- Cu$_{3}$YP (space group #107), in the YRh$_{3}$P lattice: PBEsol mean distance to the nearest neighbour 2.470 Å, mean distance from the Cu site to its first shell of neighbours 2.365 Å